DFT results

Ta3Te4 (No. 176) | r2SCAN+rVV10 | bulk modulus B_0: 70 GPa